Task: estimate the HSE06+D3(BJ) result for LiS₈ (space group No. 12).
Answer: volume 20 Å³ per atom

Q: What does rVV10 give for Zr₃S₅Te (space group No. 157)?
A: The energy of formation is -1.5 eV per atom.

Q: What does r2SCAN meta-GGA give for ordered In₀.₅Al₀.₅N (space group No. 166) (at 12 gigapascals) (remark: doubtful)?
A: The mean lattice thermal conductivity at 300 K is 22.11 W/(m K), the lattice thermal conductivity along the c axis at 300 K is 22.23 W/(m K) and the mean lattice thermal conductivity at 300 K with a single isotope of each element is 22.15 W/(m K).

Task: estimate the r2SCAN meta-GGA result for Hg4BiSb7 (space group P3m1).
Answer: volume 30 Å³ per atom

Task: estimate the DFT (PBEsol) result for ordered Mg₀.₅Hg₀.₅O (space group No. 15).
Answer: volume 13 Å³ per atom

Q: What does HSE06 hybrid DFT give for AuPtRhZr (space group No. 47)?
A: The volume is 16 Å³ per atom.

Task: estimate the r2SCAN meta-GGA result for ordered In₀.₇₅Al₀.₂₅As₀.₇₅Sb₀.₂₅ (space group No. 25) (at 1 gigapascals) (remark: without LO-TO splitting).
Answer: top optical phonon 343 cm⁻¹

Q: What does OFR2 give for Mn₂N (space group No. 194)?
A: The volume is 9 Å³ per atom.

Q: What does HSE03+SOC give for AuGeBi (space group P3m1)?
A: The volume is 24 Å³ per atom.

Task: estimate the r2SCAN meta-GGA result for ordered Sr₀.₇₅Ca₀.₂₅Ag₂ (space group No. 8).
Answer: density of states within about 0.4 eV of the Fermi level 0.364 states/eV per atom, highest zone-centre vibration of the computed cell 153.8 cm⁻¹ and energy of mixing from CaAg2 and SrAg2 in the Imma structure 4.605 meV/atom

Q: What does HSE06 hybrid DFT give for Al₃Ni₆TiTa₂ (space group No. 71)?
A: The density of states within about 0.4 eV of the Fermi level is 0.483 states/eV per atom and the energy of mixing from TiNi2Al and TaNi2Al in the Fm-3m structure is 3.190 meV/atom.

Task: estimate the r2SCAN meta-GGA result for PbSnZn2Te4 (space group I-4).
Answer: energy of formation -0.3 eV per atom

Task: estimate the HSE06+D3(BJ) result for GeBiTe₃ (space group No. 148) (+3% strain applied along the [11̄00] axis).
Answer: computed smallest direct gap 0.535 eV, energy relative to the unstrained cell 4.027 meV/atom and uniaxial stress, positive in tension 1.367 GPa

Q: What does mBEEF give for ZnSn₂Cd₂Se₅ (space group No. 160) (remark: doubtful: it includes the strain energy of another functional's geometry)?
A: The energy of formation is -0.4 eV per atom.

Task: estimate the DFT-LDA result for hcp Ru (space group No. 194) (+3% strain applied along the [0001] axis).
Answer: lowest optical phonon at the zone centre (negative if imaginary) 189.5 cm⁻¹

Q: What does DFT (PBEsol) give for IrO₂ (space group No. 136) (+3% strain along the [001] axis, no transverse cell relaxation)?
A: The resistivity times mean free path, ρλ (along c) is 14.90 10⁻¹⁶ Ω m², the energy relative to the unstrained cell is 19.05 meV/atom and the uniaxial stress, positive in tension is 18.91 GPa.

Q: What does HISS give for Hf₃Te₂Se (space group No. 155)?
A: The lowest optical phonon at the zone centre (negative if imaginary) is 98.80 cm⁻¹.

Q: What does PET-MAD-S 1.6+D3(BJ) (machine-learned potential) give for ordered CrS₁.₅Se₀.₅ (space group No. 156) (at 4 gigapascals) (remark: without LO-TO splitting)?
A: The top optical phonon is 527 cm⁻¹.

Q: What does r2SCAN meta-GGA give for Ta₂CO (space group No. 123)?
A: The density is 14.62 g/cm³, the mean distance to the nearest neighbour is 2.217 Å, the mean distance from C to its 6 nearest neighbours is 2.229 Å and the mean distance from O to its 6 nearest neighbours is 2.229 Å.

Task: estimate the DFT (PBEsol) result for Mn₅Si (space group No. 65) (at 6 gigapascals).
Answer: net moment 0.5 μB per atom

Q: What does GFN1-xTB (tight binding) give for In₆PAs₅ (space group No. 21)?
A: The bulk modulus is 55 GPa.

Q: What does PET-OMat-S+D3(BJ) (machine-learned potential) give for ordered In₀.₅Al₀.₅P₀.₇₅As₀.₂₅ (space group No. 160) (+1% strain applied along the [0001] axis)?
A: The energy relative to the unstrained cell is 0.810 meV/atom and the uniaxial stress, positive in tension is 1.153 GPa.

Task: estimate the HSE06 hybrid DFT result for MgLa2GeO6 (space group R-3) (at 10 GPa).
Answer: lowest optical phonon at the zone centre (negative if imaginary) 40.87 cm⁻¹

Task: estimate the OFR2 result for TiRhAs (space group F-43m).
Answer: computed smallest direct gap 1.863 eV